Simulation summary

Task: estimate the HSE06 result for monoclinic Na3TlNp2Te6 [C2/m, monoclinic].
Answer: computed band gap 0.0 eV

Task: estimate the r2SCAN result for tetragonal Nb2Ru5GaSi2 [P4/mbm, tetragonal].
Answer: computed band gap 0.0 eV

Task: estimate the HSE06 result for orthorhombic Rb2AgCrSe4 [Fddd, orthorhombic].
Answer: computed band gap 0.5 eV

Task: estimate the HSE06 result for tetragonal Ni6RuPt [P4/mmm, tetragonal].
Answer: computed band gap 0.0 eV

Q: What does r2SCAN give for cubic MgRuPtAl [F-43m, cubic]?
A: The computed band gap is 0.0 eV.

Task: estimate the HSE06 result for rhombohedral LiPaSb2S6 [R3, rhombohedral].
Answer: computed band gap 2.3 eV

Q: What does r2SCAN give for tetragonal Ce2NiGa12 [P4/nbm, tetragonal]?
A: The computed band gap is 0.0 eV.

Q: What does r2SCAN give for orthorhombic Y3Sc4Ir4 [Immm, orthorhombic]?
A: The computed band gap is 0.0 eV.

Q: What does HSE06 give for RbRhS2 [R-3m]?
A: The computed band gap is 2.2 eV.

Q: What does HSE06 give for triclinic C14H18F4I2N2S2 [P-1, triclinic]?
A: The computed band gap is 4.2 eV.

Task: estimate the HSE06 result for monoclinic NaUS3 [P2_1/m, monoclinic].
Answer: computed band gap 2.1 eV

Task: estimate the HSE06 result for monoclinic C11H15N5O3S [P2_1, monoclinic].
Answer: computed band gap 4.1 eV